Simulation summary

trigonal Sc3Cu2Au (P-3m1, trigonal) was studied in r²SCAN, where its unscreened free-electron (Drude) plasma energy equals 4.38 eV, its unscreened plasma energy (minimum over polarisation directions) equals 4.28 eV, its lowest plasmon frequency equals 12.65 eV, its negative of the ratio of the real to the imaginary part of the permittivity at 633 nm equals 0.53, its solar absorptance of an opaque sample equals 41 % and its light transmittance τ_v of a 10 nm layer equals 58 %.